Calculated properties

Task: estimate the harmonic transition-state theory on optB88-vdW//rev-vdW-DF2 result for the reaction Rh(acac)(cod)* → Rh(cyclo[CCH2CH2CHCHCH2CH2CH])(acac)* + H* on Rh(100) (acac: acetylacetonate, cod: 1,5-cyclooctadiene) (remark: the same calculation in rev-vdW-DF2 missed its lab check on barriers).
Answer: base-10 logarithm of the forward reaction rate constant in s⁻¹ at 200 °C 12.0, base-10 logarithm of the forward reaction rate constant in s⁻¹ at 300 °C 12.2, base-10 logarithm of the forward reaction rate constant in s⁻¹ at 400 °C 12.3, common logarithm of the rate constant of the back reaction in s⁻¹ per site, at 300 °C and unit coverages 6.0 and log10 of the reaction probability per incident gas molecule at 300 °C 0.0

Q: What does harmonic transition-state theory on RPBE//rev-vdW-DF2 give for the reaction Ir(CH2CHCH2)3* → Ir(CH2CHCH2)2(CH2CCH2)* + H* on Ir(111) precovered with 5.0 O per nm² (1.61 nm² cell) (remark: may be too fast, as any rise to the separated fragments isn't counted; the reactant is unbound in this method, so this means little)?
A: The base-10 logarithm of the forward reaction rate constant in s⁻¹ at 200 °C is 9.0, the base-10 logarithm of the forward reaction rate constant in s⁻¹ at 300 °C is 9.8 and the base-10 logarithm of the forward reaction rate constant in s⁻¹ at 400 °C is 10.3.

Q: What does harmonic transition-state theory on RPBE//rev-vdW-DF2 give for the reaction CH3CH(CH3)OH* → CH3CH(CH3)O* + H* on Ru(0001) precovered with 11.8 F per nm² (1.02 nm² cell) (remark: may be too fast, as any rise to the separated fragments isn't counted)?
A: The base-10 logarithm of the forward reaction rate constant in s⁻¹ at 200 °C is -8.2, the base-10 logarithm of the forward reaction rate constant in s⁻¹ at 300 °C is -4.4, the base-10 logarithm of the forward reaction rate constant in s⁻¹ at 400 °C is -1.7 and the log10 of the reactive sticking probability at 300 °C, assuming no blocking by the layer is -19.1.

Q: What does harmonic transition-state theory on r2SCAN+rVV10//rev-vdW-DF2 give for HCOOH* dissociating to HCO* + OH* on Mo(110) carrying 2.3 preadsorbed (Cp) per square nanometre (in-plane cell area 1.75 nm²) (remark: the same calculation in rev-vdW-DF2 missed its lab check on clean surfaces' barriers)?
A: The base-10 logarithm of the forward reaction rate constant in s⁻¹ at 200 °C is 11.4, the base-10 logarithm of the forward reaction rate constant in s⁻¹ at 300 °C is 11.7, the base-10 logarithm of the forward reaction rate constant in s⁻¹ at 400 °C is 12.0 and the common logarithm of the rate constant of the back reaction in s⁻¹ per site, at 300 °C and unit coverages is -1.8.